Calculated properties

4H-SiC(0001), with one OH on each top Si atom, ordered monolayer of the silanetriol C11H26O4Si (O-H* + R-Si(OH)3 → O-Si(OH)2R* + H2O, R = 11-hydroxyundecyl), 4.88 molecules per nm², 2 per cell by r²SCAN+rVV10 on rev-vdW-DF2 geometries (remark: this kind of calculation missed its lab check; on the hexagonally stacked one of this polytype's two terraces; such changes were mostly too negative; the silanes aren't cross-linked; the uncoated slab has two close forms, which differ in work function) → work function shift ΔΦ on coating (vacuum-level step, excluding band bending) 1.72 eV
bare La₂O₃(0001) in its hexagonal polymorph, ordered monolayer of the alcohol C8H18O (R-OH → RO* + H*, R = octyl, H* on a surface anion), 2.99 molecules per nm², 2 per cell by rev-vdW-DF2 (remark: not checked against measurements; includes a rearrangement of the surface) → average reaction energy per adsorbate (uncoated surface and gas as reference, negative = favourable) -1.68 eV, ΔE_rxn per unit area (vs uncoated surface + gas, negative if exothermic) -5.0 eV/nm²